Simulation summary

| Compound | Space group | Case | Functional | Remark | Result |
|---|---|---|---|---|---|
| Cs3Li2Br5 | Cm | Se substituting for Br (3-fold site), 1 in 15 | GW (G₀W₀@r²SCAN) | doubtful | calculated widest gap near the Fermi level 2.755 eV |
| MgZnSi2P4 | I-4 | Au substituting for Mg, 1 in 5 | PBEsol+U | - | calculated widest gap near the Fermi level 0.888 eV; calculated gap between filled and empty levels 0.000 eV |
| ordered Sn0.75Ge0.25O2 | C222, No. 21 | - | HISS | - | calculated widest gap near the Fermi level 4.382 eV; calculated gap between filled and empty levels 4.382 eV |
| Tl3NbO4 | Imm2, No. 44 | - | DFT-PBEsol | - | calculated widest gap near the Fermi level 2.363 eV; calculated gap between filled and empty levels 2.363 eV |